DFT results

- InSbSeTe2, ultrathin sheet: HSE03 (remark: doubtful) E_vac − E_VBM 5.23 eV
- GeSSe, ultrathin sheet, constrained to the HfSSe lattice: GGA-PBEsol (remark: doubtful) E_vac − E_VBM 6.53 eV
- ordered W0.5Mo0.5S2, ultrathin sheet: HSE06@PBE E_vac − E_VBM 6.00 eV
- ordered Bi2Se0.5Te2.5, ultrathin sheet, in-plane uniaxial ε = +3.6%, ⊥ shortest lattice translation: HSE06@PBE E_vac − E_VBM 5.55 eV